- Ti2V(PO4)3 (space group R-3c): r²SCAN+U formation enthalpy -2.77 eV per atom
- BiScS3 (space group Pnma): r²SCAN formation enthalpy -1.31 eV per atom
- LiNbO3-type zinc metatitanate (space group R3c): r²SCAN+rVV10 formation enthalpy -2.69 eV per atom; vs measured: ZnTiO3 (R-3): formation enthalpy = -309.1 kcal/mol (298 K)
- brannerite-type magnesium metavanadate: r²SCAN formation enthalpy -2.66 eV per atom; vs measured: formation enthalpy = -2208.3 kJ/mol (298 K)
- Sc3SiTe2 (space group R-3m): r²SCAN formation enthalpy -1.19 eV per atom
- CoPd2Te2 (space group Ibam): r²SCAN formation enthalpy -0.23 eV per atom
- RbZnBr3 (space group Cmc21): r²SCAN+rVV10 formation enthalpy -1.43 eV per atom
- Sc5GeTe5 (space group C2/m): vdW-DF3-opt2 formation enthalpy -1.20 eV per atom
- Ba3Ge2N2 (space group P21/m): r²SCAN formation enthalpy -0.76 eV per atom
- Pa2ZnAl3 (space group P63/mmc): r²SCAN formation enthalpy -0.30 eV per atom
- TaCo2B3 (space group Pnma): r²SCAN formation enthalpy -0.50 eV per atom
- K3Mn2F7 (space group I4/mmm): r²SCAN+U formation enthalpy -3.02 eV per atom